Calculated properties

N2H4 adsorbed on the Mo(321) surface precovered with 3.0 × 10^14 (CH3)3CN/cm², in-plane cell area 1.67 nm² by optB88-vdW//rev-vdW-DF2 (remark: the same calculation in rev-vdW-DF2 missed its lab check on clean surfaces; the layer has a lower arrangement that the search missed; the search may have missed a lower arrangement of the layer; the clean surface's cell may differ in width) => E_ads − E_ads(clean surface), positive if weaker 0.23 eV
CH3OH adsorbed on the Ir(111) surface precovered with 2.9 × 10^14 CH2CHCH2/cm², in-plane cell area 1.03 nm² by rev-vdW-DF2 (remark: this method missed its lab check on clean surfaces; it binds differently on the clean surface) => E_ads − E_ads(clean surface), positive if weaker 0.20 eV
H2 adsorbed on (10-15)-oriented Ru precovered with ethylbenzene at 2.4 × 10¹⁴ molecules/cm², 1.69 nm² cell, PhEt: ethylbenzene by optB88-vdW//rev-vdW-DF2 (remark: the same calculation in rev-vdW-DF2 missed its lab check on clean surfaces; an adsorbed state may be short-lived; it may split as it lands; the clean surface's cell may differ in width; it binds differently on the clean surface) => E_ads − E_ads(clean surface), positive if weaker 0.44 eV
RhCp(CO)2 adsorbed on Rh(211) precovered with 7.9 NH per nm², in-plane cell area 1.78 nm² by r2SCAN+rVV10//rev-vdW-DF2 (remark: the same calculation in rev-vdW-DF2 missed its lab check on clean surfaces; an adsorbate's ring lies on the surface, and has nearly left its metal; a bond is so stretched that an adsorbate may be little more than its pieces; it may split as it lands; the slab's lower magnetic state isn't used) => E_ads − E_ads(clean surface), positive if weaker 1.63 eV